Formula; Symmetry; Functional; Bulk modulus [GPa]
tetragonal HgZn₂SeTe₂; #119; PBEsol; 51
cubic beryllium molybdate (BeMoO₄); #216; PET-OMat-S (machine-learned potential); 78